formula, case, theory, remark, result
amorphous Al2O3 with 7.2 F per nm², "reaction HfCl4 → HfCl3* + Cl*, 1.11 nm² cell, gas at 10 Pa", transition-state theory on r2SCAN+rVV10, this method missed its lab check on sticking probabilities; an unconfirmed saddle; one patch of a glass that a learned potential made; the slab has a lower form; with estimated vibrations, log10 of the reverse rate constant in s⁻¹ (250 °C) 7.7
product complex of the gas-phase silylation Cu(iPr-amd) + SiH4 → Cu(SiH3) + HiPr-amd, "singlet; HiPr-amd: N,N'-diisopropylacetamidine, iPr-amd: N,N'-diisopropylacetamidinate", ωB97X-D3(BJ), -, entropy at 298 K and 1 bar relative to the separated reactants -136.5 J/(mol K); total Hirshfeld charge on the first reactant's atoms 0.28 e
"amorphous mixed oxide of indium, gallium and zinc in the atomic proportions 2:1:1", "Zn atom (bonded to 4 O at 1.89 to 2.05 Å), defect-free quenched configuration #7", LAK on r2SCAN geometries, such values missed their lab check; a learned potential made the glass, quadrupole coupling C_Q of ⁶⁷Zn 25.0 MHz
gas-phase reaction GaBr3(NH2Me) → GaBr3 + MeNH2, -, a collision-limit estimate on PBE0-D3(BJ), not checked against measurements, log10 of an upper bound on the high-pressure rate constant in s⁻¹ (200 °C) 2.9; log10 of an upper bound on the high-pressure rate constant in s⁻¹ (300 °C) 5.5; log10 of an upper bound on the high-pressure rate constant in s⁻¹ (400 °C) 7.4
SiH3OCH(CH2N(CH3)2)(CH3) on a δ-Ni2Si(100) surface with an outermost Ni layer (Miller indices for b < a < c), -, rev-vdW-DF2, "this method missed its lab check on binding energies; some starts fell apart, so it may be short-lived", harmonic free energy of adsorption at 10 Pa (200 °C) -1.58 eV; harmonic free energy of adsorption at 10 Pa (300 °C) -1.27 eV; harmonic free energy of adsorption at 10 Pa (400 °C) -0.95 eV
an isolated pair of neutral H and He atoms, "lowest electronic state found, classical scattering by the repulsive part of the potential, by centre-of-mass energy", scalar-relativistic Hartree-Fock, not checked against measurements, momentum-transfer cross section (at 100 eV) 0.120 Å²; momentum-transfer cross section (at 300 eV) 0.0329 Å²
bare Ru(0001), "reaction MoCl5 → MoCl4* + Cl* at a full inhibitor layer of trimethoxy(propyl)silane (bound by Si(nPr)(OMe)3 → SiC6H15O3* + ½ H2; 1.9 per nm²), less one molecule per cell,, 1.57 nm² cell", r2SCAN+rVV10, not checked against measurements; other bonds change too, reaction energy (from the separated reactants to the adsorbed products) -6.70 eV
interstitial O in non-crystalline In-Zn oxide of metal ratio In:Zn = 1:3, "at a site where it rests at charge 0 as a peroxide ion, with O bonded to Zn at 1.94 Å, In at 2.17 Å, and O bonded to Zn at 1.98 Å, In at 2.24 Å, In at 2.63 Å", HISS, "a learned potential made the glass; not checked against measurements, and a related check on crystals missed; one site in one model; includes a lasting rearrangement of the glass", transition level below conduction band (0/-2) 1.10 eV; transition level above valence band (0/-2) 1.92 eV
HfSiO4 in non-crystalline form, "reaction Hf-O + H2O → Hf-OH + H-O of one molecule with one Hf-O bond, one bond selected for low ETS, r = 2.1 Å, CN(attacked Hf) = 5 O, CN(leaving O) = 3 Hf, θ(Hf–O–Hf) = 97° and 108° relative to the bond", r2SCAN+rVV10, this method missed its lab check on reaction energies; a learned potential made the glass; the search is unsure in glasses with a metal; the attacked bond doesn't fully break, "reaction energy (from the free gas and the empty glass, negative if favourable) -0.88 eV"
transition state for gas-phase ligand exchange between RuCl2(CO)3 and AlH3 to give RuHCl(CO)3 and AlH2Cl, "singlet PES, step 2/2", ωB97X-D3(BJ), -, magnitude of the imaginary frequency 150 cm-1; Ru-Al distance (additional bond between the two reactants) 2.76 Å; Ru-Al Mayer bond order (additional bond between the two reactants) 0.25; Cl-Al distance (additional bond between the two reactants) 2.80 Å; Cl-Al Mayer bond order (additional bond between the two reactants) 0.23; total Hirshfeld charge on the first reactant's atoms 0.09 e
gaseous FeCl2(CO)4⁺, "doublet, cation of: tetracarbonyldichloroiron", ωB97X-D3(BJ), -, zero-point energy 1.001 eV
amorphous indium-gallium oxide (2:1 In:Ga), "O atom (bonded to 3 In at 2.08 to 2.12 Å), defect-free quenched configuration #1", LAK on r2SCAN geometries, such values missed their lab check; a learned potential made the glass, quadrupole coupling C_Q of ¹⁷O 4.19 MHz